Calculated properties

Task: estimate the r²SCAN result for F at the (10-12)[1-210] symmetric tilt grain boundary in hcp Ru (one solute atom per 0.69 nm²) (remark: not checked against measurements).
Answer: surface binding energy of the solute relative to a substitutional site in bulk Ru, negative for binding, for the site inherited from the cleaved boundary -4.02 eV

Task: estimate the r²SCAN result for Co at the coincidence interface of Ru(0001) with TiN(001) (one solute atom per 1.01 nm², matched at 16:11 surface cells, rotated by 4.3°, TiN strained by 3.1% and -0.2%) (remark: not checked against measurements; an idealized interface, with no sites tried inside the TiN).
Answer: free-surface segregation energy of a solute from a substitutional site in bulk Ru to the TiN fracture surface (negative if bound) 1.88 eV

Q: What does r²SCAN give for Al at the coincidence-site-lattice interface Ru(0001)/β-Si₃N₄(0001) (one solute atom per 1.58 nm², matched at 25:3 surface cells, rotated by 30°, Si3N4 strained by 2.6% and 2.6%) (remark: not checked against measurements; an idealized interface, with no sites tried inside the Si3N4; may not be fully relaxed)?
A: The free-surface segregation energy of a substitutional solute in ruthenium, segregated to the Ru fracture surface (negative if bound) is -1.11 eV.